Computed values

Calculations on Ga5As2Sb3 [I-4m2] with DFT-PBEsol yield an atomic volume of 26.1 Å3/atom. With hybrid DFT (HSE06), we obtain for Ag2AlAsS4 [P1] (biaxial ε_∥ = +2.4%, (001) plane) a theoretical direct band gap of 2.142 eV. With DFT (r2SCAN), we obtain for Zr2GaN [R-3m] a ΔE_f of -1.24 eV atom⁻¹. Calculations on Sn2SiGe3 [P3m1] with hybrid DFT (HSE06) (remark: doubtful: it includes the strain energy of another functional's geometry) yield a ΔE_f of 0.10 eV atom⁻¹. Calculations on TaVCu6Zn4 [I4/mmm] (+1.2% [110]/[001] shear strain) with HISS (remark: doubtful: it relaxed to a cell whose proportions differ from the given one's by over 8%) yield an average DOS within approximately ±0.4 eV of the Fermi level of 0.314 states/eV per atom, an energy difference ΔE with respect to the unstrained lattice of 0.628 meV/atom and a shear stress σ_s of 1.285 GPa. Calculations on Nb5In [P4/mmm] with DFT (r2SCAN) yield a lowest optical-branch frequency at the BZ center (negative for an imaginary mode) of 84.25 cm^-1. With DFT-PBEsol, we obtain for NbNiCu2 [P4mm] a compression modulus of 186 GPa. With PET-OMat-S (machine-learned potential), we obtain for HfTiAu2 [P4mm] (at p = 10 GPa) (remark: without LO-TO splitting) a highest Γ-point phonon frequency of 268 cm^-1. With DFT (r2SCAN), we obtain for Pb3SnSTe3 [R3m] a lowest optical-branch frequency at the BZ center (negative for an imaginary mode) of 17.62 cm^-1. With DFT (r2SCAN), we obtain for Ag2Au2SnPbO4 [C2] (remark: without LO-TO splitting) a highest Γ-point phonon frequency of 553 cm^-1. With hybrid DFT (HSE06), we obtain for Ag4CuAu3As4 [I-42m] an average DOS within approximately ±0.4 eV of the Fermi level of 0.294 states/eV per atom. With DFT-PBEsol, we obtain for Ir2Au [Fd-3m] a total magnetic moment per atom of 0.13 μ_B/atom. Calculations on NaSrAlH6 [F-43m] with r2SCAN+D4 yield a static dielectric constant κ of 10.7. With DFT-PBEsol, we obtain for SrIrGa3 [I4mm] a room-temperature resistivity of 24.9 μΩ·cm. With AM05, we obtain for Cr2WNi9 [P-3m1] a total magnetic moment per atom of 0.52 μ_B/atom. Calculations on CaIr2C2 [Fddd] with hybrid DFT (HSE06) yield an average DOS within approximately ±0.2 eV of the Fermi level of 0.322 states/eV per atom. Calculations on Mg2HgTe3 [Cc] with hybrid DFT (HSE06) yield a mean separation ⟨d⟩ between tellurium and its 4 closest neighbors of 2.813 angstrom. Calculations on Rb2SnZn2Te4 [C2/m] with DFT (r2SCAN) yield an atomic volume of 34.5 Å3/atom. With DFT (LDA), we obtain for TaRu2Si [P4/mmm] a compression modulus of 292 GPa. With DFT (r2SCAN), we obtain for GaAl3P2Bi2 [R3m] (biaxial ε_∥ = -0.75%, (0001) plane) (remark: without LO-TO splitting) a highest Γ-point phonon frequency of 427 cm^-1. With DFT-PBEsol, we obtain for Al4P2AsSb [Pmm2] (at p = 1 GPa) an atomic volume of 22.7 Å3/atom. With rVV10, we obtain for TiSnS2Se2 [P1] (remark: doubtful: it relaxed to a cell whose proportions differ from the given one's by over 8%) an atomic volume of 23.6 Å3/atom. Calculations on K2Na2HgAs2 [R-3m] with DFT (LDA) yield a lowest optical-branch frequency at the BZ center (negative for an imaginary mode) of 29.73 cm^-1. Calculations on Cs2Na2CdP2 [R-3m] with hybrid DFT (HSE06) yield a theoretical bandgap of 1.48 eV. Calculations on InGa4P3Sb2 [R3m] with DFT (r2SCAN) yield an atomic volume of 24.7 Å3/atom. Calculations on HfRuCuSi2 [I-4m2] (biaxial ε_∥ = +1.5%, (001) plane) with SCAN yield an average DOS within approximately ±0.2 eV of the Fermi level of 0.610 states/eV per atom. With PET-OMat-S (machine-learned potential), we obtain for Pt2Ag3 [R-3m] an atomic volume of 16.6 Å3/atom. Calculations on TiIrRuSn [I-4m2] with HISS yield an atomic volume of 15.2 Å3/atom. With DFT (r2SCAN), we obtain for SrPdCu4 [F-43m] an atomic volume of 15.4 Å3/atom. With PET-OMat-S (machine-learned potential), we obtain for Mo2IrRh [Pmm2] a compression modulus of 271 GPa. Calculations on Mg2Pd [P-3m1] with r2SCAN+rVV10 yield an atomic volume of 17.2 Å3/atom. With hybrid DFT (HSE06), we obtain for Rb2CdGeS4 [I-4] a lowest optical-branch frequency at the BZ center (negative for an imaginary mode) of 46.29 cm^-1.